Computed values

Compound; Space group; System; Functional; Interatomic distance d_B–N from the defect B, averaged over 3 adjacent N atoms [Å]; Total spin moment m_spin [μ_B]
wurtzite AlN; P6_3mc, No. 186; scandium–boron defect pair (Sc_Al–B_Al), charge state 0, C1 symmetry; r2SCAN; 1.655; 0